Calculated properties

Crystal; Symmetry; Functional; Refractive-index anisotropy Δn at 589 nm (when below the direct energy gap); Refractive index at 589 nm (for photon energies below the direct gap)
SrSnGeO5; C2/c; r2SCAN with independent particles and HSE06's gap, at 589 nm; 0.037; 1.82
RaTiO3; Amm2; r2SCAN with independent particles and HSE06's gap, at 589 nm; 0.110; 2.22
MgCdTe2; P-4m2; r2SCAN+rVV10 with independent particles and HSE06's gap, at 589 nm; 0.008; 2.69
Sb5O7I; Pnn2; r2SCAN with independent particles and HSE06's gap, at 589 nm; 0.052; 2.22
cubic spinel ZnIn2O4; -; r2SCAN with independent particles and HSE06's gap, at 589 nm; 0.000; 2.02
CdFe2O4 spinel ferrite; -; r2SCAN+U with independent particles and r2SCAN+U's gap, at 589 nm; 0.006; 2.56
AuSeO3; P-1; r2SCAN with independent particles and HSE06's gap, at 589 nm; 0.431; 2.25
NiO; Fm-3m; r2SCAN+U with independent particles and r2SCAN+U's gap, at 589 nm; 0.000; 2.43
6H-RbMgH3; -; r2SCAN with independent particles and HSE06's gap, at 589 nm; 0.003; 1.83
La2Zr2O5S2; I4/mmm; r2SCAN with independent particles and HSE06's gap, at 589 nm; 0.015; 2.27
CuB4O7; Cmcm; r2SCAN+U with independent particles and r2SCAN+U's gap, at 589 nm; 0.164; 1.89
Cs2Mg3Te4; Ibam; r2SCAN+rVV10 with independent particles and HSE06's gap, at 589 nm; 0.004; 2.30
Pb3(BO3)2; C2/m; r2SCAN with independent particles and HSE06's gap, at 589 nm; 0.137; 2.07
Ca2BiO2(AsO4); Cmc2_1; r2SCAN with independent particles and HSE06's gap, at 589 nm; 0.094; 1.92
NaInO2; R-3m; r2SCAN with independent particles and HSE06's gap, at 589 nm; 0.076; 1.88
LiNbO3-type ZnSnO3; R3c; r2SCAN with independent particles and HSE06's gap, at 589 nm; 0.034; 2.02
Sc2O3; R-3c; r2SCAN with independent particles and HSE06's gap, at 589 nm; 0.068; 2.03
Sr3GeO5; I4cm; r2SCAN with independent particles and HSE06's gap, at 589 nm; 0.018; 1.83
Ti3SnO8; P2; r2SCAN with independent particles and HSE06's gap, at 589 nm; 0.145; 2.36
CsAlS2; C2/c; r2SCAN+rVV10 with independent particles and HSE06's gap, at 589 nm; 0.002; 2.04
Be2TeSe; I-42d; r2SCAN with independent particles and HSE06's gap, at 589 nm; 0.003; 2.63
Mg3ZnTe4; P-43m; r2SCAN+rVV10 with independent particles and G0W0's gap, at 589 nm; 0.000; 2.38
InAlSe3; P61; r2SCAN+rVV10 with independent particles and HSE06's gap, at 589 nm; 0.029; 2.71
Y2O2Se; P-3m1; r2SCAN with independent particles and HSE06's gap, at 589 nm; 0.038; 2.31
Ni2SiO4; Fd-3m; r2SCAN+U with independent particles and r2SCAN+U's gap, at 589 nm; 0.007; 2.02
Zn5SeS4; I-4m2; r2SCAN with independent particles and HSE06's gap, at 589 nm; 0.001; 2.42
Sr2ZnGe2O7; P-421m; r2SCAN with independent particles and HSE06's gap, at 589 nm; 0.036; 1.73
pyrochlore Y2Ge2O7; Fd-3m; r2SCAN with independent particles and HSE06's gap, at 589 nm; 0.000; 1.98
Bi2Ti4O11; C2/m; r2SCAN with independent particles and HSE06's gap, at 589 nm; 0.130; 2.44
SrGe2O5; Pbam; r2SCAN with independent particles and HSE06's gap, at 589 nm; 0.071; 1.89
ZnTiN2; Pna21; r2SCAN with independent particles and HSE06's gap, at 589 nm; 0.071; 2.69
chalcopyrite CuGaS2; -; r2SCAN+rVV10 with independent particles and HSE06's gap, at 589 nm; 0.005; 2.80